## HfZrCN (P2_1/m, no. 11)
SevenNet-l3i5 (machine-learned potential) results
relative energy vs. the P2/m ordering with 25% heteroatomic pairs: 1.062 meV atom⁻¹